First-principles data

| Crystal | System | Theory | Result |
|---|---|---|---|
| Ru(C3H3O4)(H2O)4²⁺ (aq) | octahedral, doublet, ligand bound by 2 carboxyl O, protonated at carboxyl O; ligand, in any protonation state: malonate | B3LYP-D4/C-PCM with 12 explicit outer waters | mean bond length from Ru to the ligand's carboxyl O 2.022 Å; mean bond length from Ru to water 2.056 Å; number of hydrogen bonds donated to the outer waters 9; number of hydrogen bonds accepted from the outer waters 0.00 |
| [Ru(C2H3O2)(OH)(H2O)4]+ in water | octahedral, doublet, ligand bound by 1 carboxyl O; ligand, in any protonation state: acetate | B3LYP-D4/C-PCM with 12 explicit outer waters | mean bond length from Ru to the ligand's carboxyl O 2.050 Å; mean bond length from Ru to hydroxide 1.969 Å; mean bond length from Ru to water 2.099 Å; number of hydrogen bonds donated to the outer waters 8; number of hydrogen bonds accepted from the outer waters 5 |
| Ru(C3H6NO3)(H2O)4²⁺ (aq) | octahedral, doublet, ligand bound by 1 amine N and 1 carboxyl O, protonated at alcohol O; ligand, in any protonation state: L-serinate | B3LYP-D4/C-PCM with 12 explicit outer waters | mean bond length from Ru to the ligand's carboxyl O 1.992 Å; mean bond length from Ru to the ligand's amine N 2.080 Å; mean bond length from Ru to water 2.077 Å; number of hydrogen bonds donated to the outer waters 9; number of hydrogen bonds accepted from the outer waters 4 |
| Ru(C5H8NO2)(H2O)4²⁺ (aq) | octahedral, doublet, ligand bound by 1 amine N and 1 carboxyl O; ligand, in any protonation state: L-prolinate | B3LYP-D4/C-PCM with 12 explicit outer waters | mean bond length from Ru to the ligand's carboxyl O 1.989 Å; mean bond length from Ru to the ligand's amine N 2.071 Å; mean bond length from Ru to water 2.080 Å; number of hydrogen bonds donated to the outer waters 8; number of hydrogen bonds accepted from the outer waters 3 |